Calculated properties

Q: What does PET-OMat-S (machine-learned potential) give for SbAgSn2Al2 (space group P-6m2)?
A: The elastic constant C44 is 12.73 GPa, the Poisson's ratio (Hill average) is 0.439, the longitudinal speed of sound in a polycrystal is 3.155 km/s, the transverse speed of sound in a polycrystal is 1.040 km/s and the elastic Debye temperature is 123.7 K.

Q: What does PBEsol give for CdSn2O5 (space group Cmcm) (in the ZnSn2O5 lattice) (remark: doubtful)?
A: The hole mass (harmonic mean over directions) is 1.202 m_e.

Task: estimate the r²SCAN result for Sn2GeSiO8 (space group Imm2) (-3.6% biaxial strain in the (001) plane, other dimensions held).
Answer: calculated band gap 2.72 eV

Q: What does SevenNet-0 (machine-learned potential) give for ordered Mg0.4Zn0.6O (space group R3m) (P = 2 GPa)?
A: The volume is 12.2 Å³ per atom.

Task: estimate the r²SCAN result for Hf2VC3 (space group I4/mmm).
Answer: density of states within about 0.2 eV of the Fermi level 0.344 states/eV per atom

Q: What does RPBE give for CsCl-type IrAl (remark: doubtful)?
A: The density of states within about 0.2 eV of the Fermi level is 0.261 states/eV per atom and the mean Fermi velocity is 3.758 10⁵ m/s.

Q: What does PBEsol give for ordered Li2TiSi0.5Ge0.5O5 (space group P-4m2) (+3.6% (001) biaxial strain)?
A: The electron effective mass is 1.65 electron masses.

Q: What does MACE-MPA-0 (machine-learned potential) give for ordered Sn0.4Si0.1Ge0.5 (space group R3m)?
A: The volume is 27.6 Å³ per atom.